Computed values

TaWC₂ (P6₃/mmc) | r²SCAN | enthalpy of formation -0.24 eV/atom
(10-1)-oriented Y₃Mg₂NbN₆ surface (C2/m) | r²SCAN | γ_surf 0.97 J/m²
La₂NiTcO₆ (P2₁/c) | r²SCAN | largest local moment 1.57 μ_B | μ_0M_s 0.00 T | energetic preference for ferromagnetism over the lowest-lying alternative ordering -119 meV per magnetic atom
TaB6 (P-3m1) | r²SCAN | average volume per atom 8.3 Å³/atom
Ca₂ZrSe₄ (Cmmm) | the learned potential PET-MAD, at its own relaxed structure and not DFT's | MLIP-relaxed volume 28.19 Å³/atom | MLIP formation energy (MLIP-relaxed structures) -1.979 eV/atom | energy relative to competing phases from a machine-learning potential at its own optimized geometries 24 meV atom⁻¹
Cs₄AgAu₃ (Im-3m) | derived from r2SCAN and from the RPA on the volume (on r2SCAN's orbitals) | relative contraction on going to the RPA 2.4 %
BiRhRuO₆ (P2₁/m) | r2SCAN+rVV10 | volumetric mass density 8.02 g/cm³ | decomposition energy (negative if stable) 40 meV atom⁻¹ | cohesive energy (E_coh) 4.70 eV/atom | density of states at the Fermi level 0.23 per eV per atom
(011)-oriented YFeCuGe₂ surface (P2₁/m) | GGA-PBEsol | γ_surf 1.58 J/m²